Relaxed structures from a DFT study of these cases:
- C on O's site with added H near the interface of amorphous Al2O3 on amorphous InGaZnO4
- C on O's site near the interface of amorphous Al2O3 on amorphous InGaZnO4

They can include metastable forms and reference structures, such as a clean host or a free molecule. Learned potentials proposed many of the starting structures, and made any amorphous part.

A periodic cell (Al52CGa20HIn20O157Zn20, charge +1), relaxed in r2SCAN:
271
Lattice="11 0 0 0 11 0 0 0 25.6374" pbc="T T T"
O 7.585 9.449 0.196
O 0.331 9.881 0.243
Ga 8.321 3.726 0.3
In 2.558 3.878 0.468
Zn 6.979 0.227 0.612
Zn 3.574 0.477 0.68
O 5.714 7.154 0.664
Ga 5.808 5.277 1.01
In 9.438 9.074 0.993
O 5.915 3.197 1.104
O 8.962 5.322 1.088
In 3.59 7.45 1.088
O 1.415 7.668 1.144
In 10.963 6.109 1.168
O 3.924 5.245 1.401
O 3.078 2.15 1.617
O 9.071 2.649 1.624
Zn 10.977 2.867 1.6
O 3.389 9.739 1.603
O 0.421 0.952 1.722
Zn 1.497 9.579 1.853
O 0.964 4.42 2.141
O 5.913 0.254 2.328
O 8.847 10.571 2.415
Ga 5.911 2.089 2.489
O 9.642 7.573 2.491
O 6.375 5.419 2.868
Zn 8.469 5.868 2.932
Ga 10.406 0.269 3.075
O 4.216 7.512 3.116
Zn 4.439 4.713 3.3
Ga 2.86 1.99 3.42
Zn 8.947 2.875 3.55
O 0.441 9.707 3.52
In 4.298 9.732 3.502
O 4.646 2.732 3.725
O 0.913 6.653 3.721
O 7.227 2.065 3.815
O 9.8 4.575 4.038
Ga 0.885 4.786 4.016
Ga 10.669 7.995 3.98
In 7.397 10.726 4.01
O 2.983 0.314 4.117
In 5.999 7.047 4.327
Zn 2.716 7.057 4.268
O 6.103 9.124 4.27
O 1.614 2.963 4.358
O 10.114 1.403 4.492
O 3.084 5.165 4.563
O 8.037 6.774 4.87
Zn 1.668 10.191 5.045
O 2.976 8.775 5.126
Ga 5.805 2.182 5.211
O 8.783 9.961 5.408
O 6.409 0.564 5.747
Zn 0.313 2.649 5.754
O 10.62 8.069 5.793
O 6.199 3.807 5.895
In 8.852 4.993 5.922
O 0.751 4.867 6.017
O 4.115 2.178 6.231
O 5.053 6.722 6.205
In 2.781 4.086 6.323
In 9.746 0.417 6.476
In 8.602 8.164 6.537
O 0.86 10.727 6.732
Zn 0.362 6.577 6.818
H 4.561 2.771 6.867
C 7.139 4.143 6.901
In 3.897 8.252 6.94
O 9.947 2.436 7.109
Zn 2.787 0.902 7.198
O 1.666 2.528 7.27
O 4.098 10.353 7.368
Zn 5.783 5.472 7.545
O 9.451 6.368 7.529
O 1.772 7.706 7.648
In 6.309 10.779 7.648
O 7.002 8.74 7.762
O 4.122 4.224 7.937
Ga 0.848 9.325 7.954
O 8.349 0.408 8.082
In 7.971 2.615 8.292
O 5.934 1.796 8.682
O 10.144 9.137 8.67
In 0.244 3.019 8.822
Ga 4.342 2.687 8.968
Zn 8.652 5.585 9.146
O 4.234 8.248 9.052
O 3.313 1.117 9.205
Ga 3.889 10.14 9.29
O 6.035 6.017 9.431
O 1.978 9.741 9.418
O 9.335 3.844 9.53
O 10.989 1.128 9.646
Zn 2.284 7.577 9.615
In 6.347 8.132 9.694
O 5.733 10.306 9.797
In 9.351 10.964 9.935
O 1.647 3.948 10.053
Zn 1.667 0.483 10.23
Ga 10.008 7.999 10.186
O 8.342 7.144 10.284
O 0.482 6.964 10.374
O 8.081 1.538 10.505
Zn 6.205 1.12 10.574
O 4.447 3.492 10.63
Ga 4.764 5.318 10.555
O 3.245 6.428 10.816
O 9.757 9.45 11.337
Ga 2.72 3.104 11.366
In 1.102 5.401 11.647
In 9.143 2.837 11.723
O 2.17 1.433 11.786
O 3.386 9.395 11.834
Ga 4.235 7.557 12.029
O 5.907 8.509 11.989
Zn 7.586 6.332 12.065
O 5.239 1.2 12.208
O 10.915 3.683 12.246
O 5.452 5.979 12.179
O 8.101 4.549 12.387
Zn 4.983 10.334 12.477
O 2.71 4.357 12.668
O 10.07 1.069 12.782
Ga 0.879 1.252 13.076
Ga 9.797 9.025 13.144
O 8.321 7.802 13.253
Ga 2.271 9.13 13.334
O 0.529 8.302 13.42
Zn 4.3 4.917 13.516
O 3.228 7.385 13.523
O 0.403 5.666 13.644
Ga 5.903 2.041 13.667
O 7.754 2.193 13.715
Ga 6.699 8.46 13.807
O 1.516 10.755 13.919
O 5.839 3.841 14.013
Al 7.719 4.068 14.049
Al 0.017 4.005 14.059
O 6.244 10.212 14.09
O 0.962 2.532 14.338
Al 0.599 7.016 14.669
O 9.492 9.976 14.66
In 9.273 1.108 14.804
O 9.4 3.767 14.846
O 7.463 5.604 15.023
O 3.135 9.271 15.105
O 5.728 7.63 15.234
Al 3.631 7.54 15.341
O 5.293 1.469 15.361
O 4.119 5.733 15.375
O 1.956 6.793 15.724
O 10.2 7.278 15.679
Al 1.961 10.465 15.656
Al 6.164 10.959 15.689
O 3.065 3.433 15.821
Al 5.828 5.723 15.832
Al 1.401 2.544 16.08
O 0.649 4.289 16.071
Al 2.433 5.075 16.088
Al 8.627 6.524 16.061
Al 9.828 9.014 16.144
O 7.803 0.348 16.229
O 2.259 1.03 16.304
Al 4.59 2.788 16.402
O 8.162 8.281 16.358
O 0.497 9.683 16.372
O 10.535 1.886 16.492
Al 9.813 3.588 16.67
O 5.747 4.123 16.764
O 5.522 9.774 16.811
Al 6.502 8.244 16.943
O 8.071 2.822 17.25
O 8.92 5.159 17.187
O 3.943 7.688 17.298
O 6.653 6.411 17.366
Al 7.277 4.335 17.619
O 2.738 10.197 17.706
Al 7.89 1.17 17.788
O 4.304 1.965 17.924
O 2.51 5.232 17.856
Al 4.187 9.329 17.862
Al 2.644 1.086 18.14
O 1.541 2.602 18.059
Al 1.002 9.606 18.077
Al 2.726 6.893 18.343
O 10.318 3.531 18.498
O 10.164 9.11 18.5
Al 10.881 1.802 18.627
Al 1.149 4.32 18.642
O 1.372 7.974 18.576
O 6.48 0.543 18.651
O 6.734 8.512 18.723
O 0.862 0.218 18.829
O 9.316 0.827 18.761
O 0.118 5.767 18.885
Al 7.203 6.8 19.15
Al 9.457 5.064 19.202
O 7.466 4.759 19.326
O 8.941 6.854 19.327
Al 10.691 7.455 19.265
Al 5.122 1.533 19.468
O 4.551 9.358 19.645
Al 9.48 10.308 19.642
Al 6.382 9.983 19.796
O 3.341 0.916 19.885
O 3.462 6.75 19.946
O 1.883 4.249 20.34
O 0.444 1.923 20.443
O 6.005 2.809 20.45
O 5.953 6.399 20.357
O 7.998 10.176 20.509
Al 0.975 0.208 20.71
Al 4.847 7.774 20.742
Al 6.166 4.628 20.773
O 2.079 9.769 20.849
O 5.57 0.364 20.88
O 9.778 4.716 20.926
Al 3.761 10.499 20.936
O 0.108 7.49 20.997
Al 2.957 5.478 21.053
O 10.455 10.356 21.07
Al 1.308 2.999 21.466
O 6.202 8.784 21.473
O 4.387 4.578 21.63
Al 6.614 1.655 21.809
Al 0.061 5.786 21.792
Al 1.677 8.173 21.761
O 3.615 8.219 22.018
O 1.825 6.276 22.148
Al 7.608 9.606 22.133
O 8.288 2.326 22.243
O 7.212 4.843 22.279
Al 8.898 4.181 22.374
O 1.004 0.472 22.531
O 2.7 2.458 22.501
O 0.431 3.966 22.621
O 3.874 10.924 22.751
Al 4.154 3.374 22.907
Al 10.629 10.224 22.861
O 6.995 0.086 23.006
O 9.082 9.066 22.985
O 5.623 2.398 23.113
O 9.797 5.922 23.084
Al 2.479 0.85 23.3
O 0.798 8.852 23.275
O 5.048 6.414 23.631
Al 4.152 7.874 23.635
Al 6.613 5.753 23.674
Al 9.298 7.448 23.75
Al 5.355 10.795 23.724
Al 8.739 1.704 23.857
O 10.021 0.501 24.198
O 9.336 3.521 24.208
O 7.597 7.159 24.18
Al 0.118 3.929 24.315
O 5.352 9.098 24.259
O 4.082 3.476 24.68
O 2.847 7.979 24.782
O 2.18 0.511 24.963
Al 5.728 2.602 24.981
Al 1.07 8.358 25.005
O 6.75 4.611 25.062
O 5.209 0.783 25.214
O 7.527 1.922 25.153
O 1.023 5.138 25.2
O 10.3 7.636 25.21
Al 6.56 8.195 25.19
O 0.617 2.56 25.32
Al 0.475 0.716 25.495

A periodic cell (Al52CGa20HIn20O157Zn20, charge +2, net moment 1 μB), relaxed in r2SCAN:
271
Lattice="11 0 0 0 11 0 0 0 25.6374" pbc="T T T"
O 7.509 9.49 0.217
O 0.264 9.881 0.22
Ga 8.268 3.704 0.332
In 2.499 3.881 0.467
Zn 6.966 0.289 0.719
Zn 3.535 0.53 0.681
O 5.678 7.184 0.705
Ga 5.75 5.291 1.01
In 9.364 9.068 0.967
In 3.543 7.471 1.074
O 1.368 7.679 1.146
O 5.867 3.227 1.152
O 8.913 5.253 1.215
In 10.901 6.11 1.193
O 3.848 5.275 1.378
O 9.017 2.57 1.646
Zn 10.922 2.858 1.594
O 3.33 9.821 1.648
O 0.381 0.94 1.711
O 3.071 2.178 1.668
Zn 1.435 9.597 1.814
O 0.917 4.398 2.147
O 8.732 10.569 2.42
O 5.963 0.446 2.469
O 9.563 7.572 2.467
Ga 5.893 2.285 2.662
O 6.238 5.425 2.882
Ga 10.315 0.244 3.006
Zn 8.413 5.815 3.054
O 4.119 7.55 3.11
Zn 4.3 4.791 3.276
Ga 2.861 2.004 3.457
Zn 8.908 2.86 3.538
O 0.354 9.698 3.479
In 4.145 9.764 3.563
O 0.817 6.629 3.704
O 4.558 2.838 3.897
Ga 10.589 7.985 3.943
O 7.112 2.522 4.03
Ga 0.86 4.761 4.019
O 9.815 4.49 4.1
In 7.288 10.751 4.054
Zn 2.617 7.071 4.245
In 5.957 7.12 4.219
O 2.909 0.377 4.287
O 1.575 2.952 4.374
O 5.941 9.209 4.362
O 10.035 1.31 4.488
O 2.92 5.17 4.554
O 7.925 6.697 4.831
Zn 1.495 10.188 5.032
O 2.813 8.797 5.098
O 8.616 9.876 5.414
Ga 5.766 2.42 5.465
Zn 0.394 2.224 5.671
O 6.56 0.787 5.823
O 10.533 8.06 5.754
O 4.91 6.823 6.045
In 9.4 4.591 6.141
O 0.645 4.874 6.085
In 2.719 3.991 6.279
O 6.252 4.082 6.356
In 8.514 7.983 6.441
In 9.597 0.328 6.451
O 4.213 2.361 6.535
O 0.66 10.708 6.689
Zn 0.412 6.667 6.796
In 3.805 8.335 6.882
Zn 2.961 0.899 7.022
O 9.897 2.519 6.989
C 7.39 4.253 7.026
O 1.635 2.365 7.174
O 4.18 10.377 7.266
Zn 5.196 5.666 7.495
O 9.507 6.263 7.505
O 1.739 7.797 7.642
In 6.389 10.751 7.609
H 7.319 5.146 7.671
O 7.034 8.698 7.737
O 3.77 4.484 8.009
Ga 0.795 9.408 8.005
O 8.409 0.393 8.147
In 8.105 2.526 8.46
Ga 4.403 2.745 8.528
O 6.082 1.903 8.596
In 0.337 2.962 8.772
O 10.148 9.148 8.783
O 4.243 8.294 8.98
O 3.408 1.145 9.108
O 5.949 6.003 9.247
Ga 3.938 10.2 9.218
Zn 9.002 5.617 9.281
O 2.027 9.776 9.376
O 0.013 1.065 9.528
O 9.468 3.81 9.5
Zn 2.285 7.603 9.596
In 6.347 8.098 9.649
O 5.775 10.363 9.719
O 1.68 3.88 10.018
Zn 1.731 0.528 10.144
In 9.394 10.952 10.052
O 4.551 3.427 10.349
O 0.467 6.887 10.35
O 8.365 7.116 10.29
Ga 10.039 8.004 10.276
Zn 6.127 1.252 10.496
O 8.097 1.558 10.523
Ga 4.741 5.271 10.458
O 3.253 6.435 10.76
Ga 2.903 3.016 11.189
O 9.765 9.431 11.425
In 1.202 5.321 11.624
O 2.217 1.419 11.721
In 9.163 2.799 11.824
O 3.422 9.374 11.809
O 5.943 8.493 11.928
Ga 4.261 7.538 11.986
O 5.481 5.95 12.058
Zn 7.569 6.322 12.063
O 5.266 1.214 12.182
O 10.927 3.695 12.258
O 8.129 4.548 12.376
Zn 5.017 10.335 12.425
O 2.882 4.278 12.493
O 10.126 1.037 12.756
Ga 0.948 1.266 13.041
Ga 9.824 8.985 13.226
O 8.331 7.777 13.268
Ga 2.311 9.119 13.315
O 0.567 8.282 13.42
Zn 4.349 4.91 13.487
O 3.28 7.365 13.5
O 0.596 5.629 13.649
Ga 5.945 2.033 13.652
O 7.81 2.184 13.706
Ga 6.712 8.456 13.795
O 1.557 10.754 13.884
O 5.886 3.833 13.978
Al 7.746 4.08 14.048
Al 0.06 4.012 14.072
O 6.256 10.208 14.055
O 0.996 2.528 14.32
Al 0.656 7.002 14.671
O 9.52 9.952 14.722
In 9.315 1.069 14.813
O 9.427 3.808 14.834
O 7.47 5.607 15.017
O 3.169 9.264 15.079
O 5.742 7.629 15.22
O 5.31 1.463 15.333
O 4.143 5.718 15.344
Al 3.669 7.535 15.329
Al 1.991 10.461 15.625
O 2 6.801 15.743
O 10.233 7.258 15.658
Al 6.171 10.948 15.666
O 3.08 3.427 15.811
Al 5.841 5.72 15.837
Al 8.658 6.51 16.038
Al 1.419 2.537 16.071
O 0.668 4.282 16.062
Al 2.458 5.071 16.084
O 7.801 0.35 16.214
Al 9.867 8.988 16.229
O 2.273 1.02 16.294
Al 4.604 2.776 16.388
O 8.188 8.247 16.367
O 0.553 9.66 16.355
O 10.544 1.885 16.461
Al 9.818 3.584 16.664
O 5.762 4.11 16.743
O 5.544 9.764 16.795
Al 6.525 8.234 16.942
O 8.081 2.819 17.242
O 8.922 5.155 17.184
O 3.964 7.684 17.296
O 6.636 6.403 17.372
Al 7.279 4.33 17.619
O 2.774 10.199 17.708
Al 7.889 1.167 17.777
O 4.317 1.959 17.912
O 2.523 5.224 17.854
Al 4.217 9.323 17.862
Al 2.66 1.081 18.132
O 1.546 2.59 18.051
Al 1.048 9.607 18.058
Al 2.735 6.89 18.333
O 10.151 9.101 18.416
O 10.324 3.521 18.489
Al 10.888 1.793 18.631
Al 1.156 4.314 18.635
O 1.376 7.974 18.573
O 6.484 0.545 18.654
O 9.323 0.812 18.738
O 6.738 8.512 18.723
O 0.869 0.205 18.822
O 0.118 5.76 18.866
Al 7.199 6.794 19.149
Al 9.456 5.06 19.192
Al 10.694 7.446 19.241
O 7.46 4.758 19.327
O 8.942 6.853 19.315
Al 5.124 1.537 19.466
O 4.557 9.36 19.649
Al 9.476 10.287 19.611
Al 6.384 9.984 19.796
O 3.348 0.923 19.881
O 3.452 6.748 19.946
O 1.866 4.247 20.344
O 0.439 1.91 20.442
O 5.947 6.404 20.361
O 5.983 2.82 20.463
O 8.002 10.171 20.506
Al 0.97 0.195 20.704
Al 4.838 7.777 20.744
Al 6.151 4.637 20.782
O 5.572 0.37 20.886
O 9.762 4.718 20.92
O 2.089 9.773 20.855
Al 3.768 10.512 20.939
O 0.101 7.491 20.975
O 10.457 10.322 21.04
Al 2.94 5.48 21.056
Al 1.281 3.001 21.47
O 6.191 8.791 21.483
O 4.369 4.589 21.656
Al 6.586 1.672 21.822
Al 0.038 5.793 21.783
Al 1.665 8.17 21.753
O 3.6 8.205 22.02
Al 7.59 9.625 22.135
O 1.8 6.273 22.151
O 8.258 2.347 22.253
O 7.188 4.857 22.294
Al 8.877 4.194 22.375
O 0.978 0.456 22.531
O 2.67 2.458 22.511
O 0.39 3.958 22.628
Al 10.604 10.216 22.842
O 3.867 10.937 22.762
Al 4.124 3.373 22.923
O 6.988 0.106 23.025
O 9.058 9.074 22.989
O 5.59 2.394 23.142
O 9.766 5.928 23.072
Al 2.455 0.843 23.297
O 0.762 8.836 23.267
Al 4.124 7.888 23.642
Al 6.586 5.76 23.693
O 5.022 6.428 23.69
Al 9.263 7.45 23.742
Al 5.345 10.816 23.754
Al 8.686 1.706 23.864
O 9.986 0.518 24.188
O 9.295 3.533 24.239
O 7.57 7.169 24.21
Al 0.072 3.937 24.321
O 5.314 9.114 24.268
O 4.039 3.467 24.704
O 2.809 8.008 24.787
O 2.143 0.52 24.966
Al 5.686 2.606 25.02
Al 1.02 8.348 24.997
O 6.712 4.621 25.087
O 7.489 1.947 25.18
O 0.959 5.153 25.217
O 10.251 7.621 25.216
Al 6.514 8.211 25.202
O 5.192 0.786 25.263
O 0.59 2.571 25.331
Al 0.428 0.719 25.468

A periodic cell (Al52CGa20HIn20O157Zn20, charge +2, net moment 1 μB), relaxed in r2SCAN:
271
Lattice="11 0 0 0 11 0 0 0 25.6374" pbc="T T T"
O 7.545 9.463 0.225
Ga 8.306 3.713 0.296
O 0.29 9.904 0.259
In 2.54 3.9 0.456
Zn 6.924 0.239 0.66
Zn 3.545 0.502 0.667
O 5.691 7.166 0.678
Ga 5.769 5.285 1.008
In 9.398 9.095 1.013
O 8.948 5.314 1.073
In 3.564 7.481 1.086
O 5.859 3.209 1.153
In 10.93 6.132 1.15
O 1.389 7.687 1.154
O 3.887 5.267 1.429
O 3.056 2.182 1.618
O 9.048 2.656 1.648
Zn 10.947 2.899 1.627
O 3.33 9.779 1.606
O 0.405 0.978 1.75
Zn 1.445 9.599 1.868
O 0.914 4.466 2.177
O 5.812 0.291 2.356
O 8.783 10.601 2.443
O 9.6 7.567 2.505
Ga 5.812 2.126 2.566
O 6.348 5.465 2.87
Zn 8.44 5.829 2.908
Ga 10.344 0.311 3.074
O 4.204 7.58 3.106
Zn 4.427 4.749 3.324
Ga 2.757 2.003 3.398
O 0.366 9.733 3.527
In 4.259 9.814 3.484
Zn 8.811 2.887 3.551
O 4.524 2.743 3.82
O 0.911 6.713 3.767
O 7.125 2.073 3.872
Ga 1.055 4.856 4.018
Ga 10.625 8.012 3.988
O 9.59 4.569 4.113
In 7.334 10.849 4.06
O 2.927 0.363 4.152
In 6.018 7.17 4.229
Zn 2.733 7.122 4.285
O 6.048 9.241 4.326
O 1.576 2.995 4.383
O 10.076 1.439 4.514
O 3.021 5.191 4.563
O 7.995 6.87 4.919
Zn 1.59 10.235 5.028
O 2.916 8.85 5.105
Ga 5.496 2.214 5.398
O 8.701 10.047 5.465
O 6.147 3.97 5.597
Zn 0.145 2.798 5.704
O 6.357 0.692 5.841
O 10.568 8.104 5.811
In 8.79 5.116 5.941
O 0.686 4.896 5.994
O 4.976 6.87 6.061
In 2.743 4.053 6.347
In 9.743 0.479 6.486
O 4.046 2.298 6.585
C 6.897 4.328 6.631
In 8.575 8.235 6.56
O 0.815 10.75 6.75
Zn 0.334 6.609 6.807
In 3.855 8.366 6.904
O 9.672 2.587 7.048
Zn 2.675 0.93 7.177
O 1.457 2.552 7.228
O 4.083 10.409 7.366
H 6.771 3.655 7.503
Zn 5.51 5.727 7.464
O 9.373 6.358 7.549
O 1.758 7.729 7.638
In 6.312 10.778 7.666
O 6.98 8.745 7.799
O 4.011 4.539 7.955
Ga 0.833 9.338 7.974
O 8.412 0.302 8.153
Ga 4.396 2.745 8.528
O 6.096 1.912 8.616
In 8.149 2.384 8.58
O 10.164 9.097 8.734
In 0.186 3.142 8.818
O 4.272 8.276 9.018
O 3.343 1.215 9.139
Zn 8.411 5.641 9.164
O 6.219 5.956 9.279
Ga 3.872 10.188 9.287
O 1.98 9.806 9.396
O 10.893 1.194 9.534
O 9.239 3.917 9.493
Zn 2.33 7.517 9.569
In 6.365 8.175 9.738
O 5.704 10.404 9.787
O 1.659 3.95 10.003
In 9.402 10.89 10.049
Zn 1.624 0.603 10.077
Ga 10.072 7.941 10.241
O 8.356 7.193 10.341
O 4.559 3.426 10.351
Ga 4.862 5.256 10.429
O 0.558 6.92 10.393
Zn 6.084 1.264 10.549
O 8.074 1.476 10.593
O 3.373 6.396 10.713
Ga 2.881 3.04 11.163
O 9.85 9.398 11.4
In 1.177 5.318 11.647
O 2.164 1.445 11.675
O 3.435 9.357 11.794
In 9.134 2.762 11.869
Ga 4.287 7.515 11.975
O 5.952 8.503 11.952
O 5.54 5.941 12.053
Zn 7.635 6.325 12.102
O 5.215 1.225 12.227
O 10.908 3.673 12.253
O 8.123 4.53 12.399
O 2.862 4.278 12.497
Zn 5.002 10.335 12.455
O 10.123 1.015 12.783
Ga 0.951 1.26 13.036
Ga 9.852 8.997 13.213
O 8.353 7.795 13.281
Ga 2.318 9.102 13.297
O 0.581 8.274 13.437
Zn 4.351 4.912 13.466
O 3.294 7.342 13.48
Ga 5.93 2.035 13.679
O 7.797 2.173 13.72
O 0.548 5.624 13.653
Ga 6.733 8.464 13.814
O 1.583 10.75 13.866
O 5.879 3.837 14.001
Al 0.051 3.995 14.077
Al 7.741 4.072 14.069
O 6.261 10.213 14.067
O 0.997 2.518 14.321
Al 0.647 6.992 14.682
O 9.532 9.947 14.721
In 9.321 1.062 14.832
O 9.423 3.777 14.843
O 7.483 5.606 15.022
O 3.177 9.249 15.061
O 5.75 7.623 15.22
O 4.153 5.71 15.339
Al 3.678 7.523 15.318
O 5.316 1.461 15.36
Al 2.004 10.452 15.611
O 2.009 6.788 15.727
O 10.237 7.252 15.683
Al 6.181 10.947 15.681
O 3.087 3.42 15.811
Al 5.849 5.712 15.836
Al 1.427 2.529 16.071
O 0.672 4.275 16.056
Al 2.466 5.063 16.081
Al 8.657 6.511 16.06
O 7.812 0.342 16.226
Al 9.876 8.986 16.231
O 2.28 1.01 16.288
O 0.566 9.655 16.347
Al 4.609 2.778 16.402
O 8.19 8.254 16.364
O 10.554 1.878 16.475
Al 9.826 3.577 16.673
O 5.769 4.11 16.756
O 5.549 9.757 16.798
Al 6.529 8.23 16.946
O 8.087 2.813 17.249
O 8.932 5.146 17.188
O 3.972 7.676 17.291
O 6.656 6.4 17.37
Al 7.289 4.325 17.628
O 2.785 10.192 17.702
Al 7.896 1.161 17.788
O 2.531 5.22 17.85
O 4.319 1.958 17.921
Al 4.224 9.313 17.866
O 1.557 2.587 18.046
Al 2.666 1.073 18.131
Al 1.059 9.602 18.051
Al 2.747 6.884 18.334
O 10.163 9.099 18.412
O 10.335 3.518 18.494
Al 10.898 1.789 18.626
Al 1.168 4.308 18.639
O 1.388 7.968 18.567
O 6.487 0.537 18.655
O 9.333 0.809 18.742
O 6.746 8.507 18.725
O 0.881 0.201 18.815
O 0.133 5.755 18.871
Al 9.47 5.058 19.198
Al 7.213 6.793 19.153
Al 10.71 7.443 19.243
O 7.475 4.757 19.332
O 8.957 6.852 19.312
Al 5.128 1.531 19.47
Al 9.488 10.283 19.612
O 4.566 9.353 19.651
Al 6.392 9.978 19.8
O 3.354 0.912 19.882
O 3.467 6.745 19.945
O 1.884 4.241 20.342
O 0.453 1.91 20.432
O 5.962 6.401 20.363
O 5.998 2.814 20.454
O 8.013 10.165 20.502
Al 0.981 0.193 20.698
Al 4.851 7.771 20.749
Al 6.164 4.632 20.782
O 2.093 9.765 20.849
O 5.58 0.365 20.888
O 9.776 4.722 20.927
Al 3.771 10.499 20.939
O 0.114 7.491 20.979
O 10.468 10.322 21.04
Al 2.954 5.477 21.054
Al 1.298 2.994 21.468
O 6.204 8.79 21.482
O 4.385 4.585 21.643
Al 6.603 1.668 21.814
Al 0.055 5.793 21.792
Al 1.677 8.171 21.759
O 3.614 8.21 22.021
O 1.817 6.273 22.149
Al 7.609 9.617 22.133
O 8.276 2.332 22.243
O 7.207 4.847 22.291
Al 8.893 4.177 22.374
O 0.99 0.466 22.519
O 2.689 2.457 22.506
O 0.415 3.955 22.626
Al 10.621 10.224 22.845
O 3.869 10.928 22.756
Al 4.142 3.373 22.911
O 7.005 0.101 23.021
O 9.076 9.072 22.988
O 5.611 2.398 23.128
O 9.8 5.931 23.091
Al 2.463 0.845 23.294
O 0.785 8.854 23.275
Al 4.141 7.885 23.643
Al 6.602 5.752 23.687
O 5.042 6.426 23.663
Al 5.353 10.81 23.73
Al 9.287 7.454 23.755
Al 8.699 1.689 23.858
O 10.006 0.513 24.193
O 9.313 3.523 24.212
O 7.59 7.158 24.201
Al 0.092 3.935 24.319
O 5.339 9.111 24.265
O 4.066 3.491 24.687
O 2.828 8 24.788
O 2.144 0.528 24.96
Al 5.71 2.62 25.005
Al 1.048 8.383 25.011
O 6.715 4.597 25.078
O 5.191 0.795 25.225
O 7.505 1.936 25.178
O 1.003 5.145 25.207
O 10.277 7.657 25.224
Al 6.541 8.2 25.195
O 0.587 2.581 25.351
Al 0.443 0.737 25.5
